Calculated properties

* HoMn2 (P63/mmc): r2SCAN (remark: 4f moments left out) largest atomic moment 3.85 μB, magnetisation 0.00 T, size of the spin polarisation at Fermi level 0.00 %, lead of parallel spins over the best other order -268 meV per magnetic atom [measured: saturation moment per atom = 2.5 μB (C14 hexagonal Laves, 4 K, net of Ho and Mn sublattices, neutron profile refinement)]
* Na₃CuFe₂O₆ (C2/m): r2SCAN+U largest atomic moment 4.02 μB, lead of parallel spins over the best other order -2 meV per magnetic atom
* Zn₂Cr₅(PO₄)₆ (P1̄): r2SCAN+U largest atomic moment 3.12 μB, magnetisation 0.00 T, lead of parallel spins over the best other order -8 meV per magnetic atom
* NbRhSb (F4̄3m): r2SCAN largest atomic moment 0.69 μB, magnetisation 0.19 T, size of the spin polarisation at Fermi level 85 %, lead of parallel spins over the best other order 49 meV per magnetic atom
* Ba3Fe2TiO8 (Ama2): r2SCAN+U largest atomic moment 3.74 μB, magnetisation 0.00 T, lead of parallel spins over the best other order -24 meV per magnetic atom
* MnPt₂ (I4₁/amd): r2SCAN largest atomic moment 4.06 μB, magnetisation 0.00 T, size of the spin polarisation at Fermi level 0.00 %, lead of parallel spins over the best other order -94 meV per magnetic atom
* Ca3CrS5 (P63/mcm): r2SCAN largest atomic moment 2.65 μB, magnetisation 0.00 T, size of the spin polarisation at Fermi level 0.00 %, lead of parallel spins over the best other order -81 meV per magnetic atom
* IrIn (Pm3̄m): r2SCAN (remark: the magnetic order is undecided) largest atomic moment 0.11 μB, magnetisation 0.04 T, size of the spin polarisation at Fermi level 57 %